Simulation summary

* Ta8Pd [I4/mmm]: r2SCAN volume 18 Å³/atom
* Sc6S5 [C2/m]: r²SCAN+D3(BJ) volume 18 Å³/atom
* CaIrAu [Imma]: PET-OMat-S (machine-learned potential) volume 20 Å³/atom
* TiAl [I4_1/amd]: PET-MAD-S 1.6 (machine-learned potential) volume 16 Å³/atom